Computed values

## orthorhombic Fe2Co3Pd3 in Fmmm
GGA-PBE results
D(E) averaged from about 0.2 eV below to about 0.2 eV above EF: 0.821 states/eV per atom
spin polarisation near the Fermi level: -68.90 %
maximum atom-resolved spin moment: 2.962 μB

## ZrSi2N4 in Pm, +1% uniaxial strain along [100]
GGA-PBE results
volume per atom: 12.5 Å3/atom

## trigonal Cd2HgTe3 in P3m1, shear strain of +0.75% between the [1-100] and [11-20] directions
MACE-MPA-0 (machine-learned potential) results
ΔE vs. the undeformed cell: 0.097 meV per atom
shear stress component: 0.112 GPa

## orthorhombic ordered Hf0.25Ti0.75O2 in Cmmm, uniaxially strained by -1.5% along [010]
GFN1-xTB (tight binding) results
volume per atom: 9.6 Å3/atom

## GeSb2S2Te2, freestanding sheet, strained -1.6% along both in-plane axes
r²SCAN results
remark: doubtful
E_vac − E_VBM: 6.34 eV

## tetragonal PdNi2GeSi2 in P4mm, pressure: 4 GPa
GGA-PBE results
D(E) averaged from about 0.4 eV below to about 0.4 eV above EF: 0.289 states/eV per atom

## WS2 (tungsten disulphide), freestanding sheet, strained +1% along both in-plane axes
GGA-PBEsol results
electron affinity χ: 3.99 eV

## MoW2Se6, sheet
HSE06@PBE results
electron affinity χ: 3.20 eV

## trigonal InGa5N6 in P3m1, (0001) plane strained biaxially by +3%
GGA-PBEsol results
electron effective mass m*: 0.11 mₑ

## trigonal MoRu2Ir2Al4 in P3m1, uniaxially strained by +3% along [0001]
r²SCAN results
D(E) averaged from about 0.2 eV below to about 0.2 eV above EF: 0.631 states/eV per atom

## trigonal ordered Ge0.625Si0.375 in P3m1
RPBE results
calculated band gap Eg: 0.30 eV

## orthorhombic SrTiO3 (STO) in Imma
GGA-PBEsol results
D_calc: 5.162 g/cm³
nearest-neighbor distance averaged over all atoms: 2.080 Å
cell length a: 5.504 Å
b-axis lattice constant: 7.775 Å
lattice parameter c: 5.518 Å
average nearest-neighbor distance at the 6-coordinate Ti site: 1.952 Å
observed: SrTiO3 (cubic, Pm-3m): density 5.116 g/cm³ (single crystal, 293 K)

## orthorhombic MnFePt in Fmm2, uniaxially strained by -4.5% along [001]
GGA-PBE results
volume per atom: 12.9 Å3/atom

## Si2CGe in Cm, -1% biaxial strain in the (010) plane
GGA-PBEsol results
remark: doubtful: the k-mesh, or the interpolation on it, may be too coarse
D(E) averaged from about 0.2 eV below to about 0.2 eV above EF: 0.163 states/eV per atom

## rhombohedral V2Mo2O11 in R-3m
PBE+D3(BJ) results
cell length a: 5.429 Å
lattice parameter c: 24.84 Å
D_calc: 3.691 g/cm³
nearest-neighbor distance averaged over all atoms: 1.774 Å
minimum first-shell coordination distance d_min of V: 1.805 Å
longest V–neighbour distance in the first coordination sphere: 1.928 Å

## cubic PbZrO3 (PZO) in Pm-3m, pressure: 5 GPa
GGA-PBE results
remark: without LO-TO splitting
highest Γ-point phonon frequency: 564 cm^-1

## Cd2Hg2ZnSe5 in Imm2
r²SCAN0 results
calculated Eg^dir: 1.719 eV

## SnS2 (tin(IV) sulfide), freestanding sheet
HSE06@PBE results
electron affinity χ: 5.01 eV

## rhombohedral MgZnSn2O6 in R3
SevenNet-l3i5 (machine-learned potential) results
frequency of the lowest Γ-point optical mode (negative values denote imaginary frequencies): 115.5 cm^-1

## tetragonal Cs2BaSnI6 in P4/m, (001) plane strained biaxially by -1%
HSE06@PBE results
calculated band gap Eg: 2.10 eV

## In2Ga2AlP5 in C222
PBEsol+D3(BJ) results
calculated band gap Eg: 1.25 eV

## Mg2Zn3CdO6 in Cm
HSE06@PBE results
calculated Eg^dir: 2.868 eV

## Cs2Sn2Cl3Br3 in P4mm
GGA-PBE results
electron effective mass m*: 0.16 mₑ

## MnVO4 in Pmn21
HSE06 results
magnetization M: 0.67 μB per atom